Zr2Mg3Ge in Pmm2, orthorhombic by DFT (r2SCAN) -> atomic volume 20.5 A^3/atom
Zn5CdS4Te2 in Cm, monoclinic by hybrid DFT (HSE06) -> formation energy from the elements -0.78 eV per atom
TiNiCuSi2 in I-4m2, tetragonal by DFT (PBEsol) -> atomic volume 12.9 A^3/atom
LaYO4 in Cm, monoclinic by DFT (PBEsol) -> S-wave velocity of the polycrystalline material 3.134 km/s, Debye temperature from elastic constants 435.7 K
Nb2V3Ni in R-3m, rhombohedral by vdW-DF2 -> atomic volume 15.4 A^3/atom
ZrAu2Ga in Fm-3m, cubic by MS-PBEl -> density of states within about 0.2 eV of the Fermi energy 0.331 states/eV per atom
Ag2S in Cmcm by HSEsol -> computed bandgap 2.11 eV; vs lab value: Ag2S (P21/c): band gap = 1.14 eV
In5P3AsSb in Cm, monoclinic, +0.75% (001) biaxial strain by evGW@r2SCAN -> computed direct gap Eg,dir 0.646 eV
La6P2Se3S in C2, monoclinic by r2SCAN+D4+SOC -> density of states within about 0.4 eV of the Fermi energy 0.461 states/eV per atom
SnSe in P3m1, +2.4% biaxial strain in the (0001) plane, other dimensions held by DFT-LDA (remark: doubtful: it relaxed to a cell whose proportions differ from the given one's by over 8%) -> frequency of the lowest Γ-point optical mode (negative values denote imaginary frequencies) 134.2 cm-1
Ca2PbI6 in C2/m, monoclinic by vdW-DF2 -> frequency of the lowest Γ-point optical mode (negative values denote imaginary frequencies) 23.35 cm-1
Cs2PdH6 in Fm-3m, at 3 GPa by DFT (PBEsol) -> frequency of the lowest Γ-point optical mode (negative values denote imaginary frequencies) 71.63 cm-1, relative permittivity εr (electronic contribution, averaged over directions) 3.217, polarization-averaged long-wavelength refractive index 1.794, optical birefringence (extraordinary minus ordinary) 0.000